We ran PBE on WSiC2 (space group P63mc) (-3% uniaxial strain along [0001]) and found that its DOS within ~0.2 eV of EF is 0.472 states/eV per atom, its strain energy per atom is 13.21 meV per atom and its uniaxial normal stress (compression negative) is -11.98 GPa.
We ran r2SCAN+rVV10 on GaSe (gallium selenide) (space group Fm3̄m, cubic) and found that its DOS within ~0.2 eV of EF is 0.394 states/eV per atom and its mean Fermi velocity ⟨vF⟩ is 10.10 10⁵ m/s.